Computed values

Q: What does PBEsol give for Zr2WVO8 [Cmmm] (-1% biaxial strain in the (001) plane)?
A: The volume is 12 Å³ per atom.

Task: estimate the PBE result for orthorhombic Ti-Fe-Pd compound TiFePd [Imma] (in the unit cell of ScFePd) (remark: doubtful).
Answer: density of states within about 0.2 eV of the Fermi level 1.149 states/eV per atom, spin polarisation near the Fermi level -44.50 % and largest spin moment on one atom 2.588 μB

Task: estimate the PBE result for trigonal In2AlP2As [P3m1] (biaxially strained by +3% in the (0001) plane, cell otherwise fixed).
Answer: mean distance to the nearest neighbour 2.532 Å, shortest distance from P to its first shell of neighbours 2.392 Å and longest distance from P to its first shell of neighbours 2.620 Å

Task: estimate the PET-OMat-S (machine-learned potential) result for CoPtNi [P3m1].
Answer: volume 13 Å³ per atom